DFT results

1. Al3AgTe5 (space group P1, #1), treated as non-magnetic: DFT-r2SCAN energy of formation -0.49 eV/atom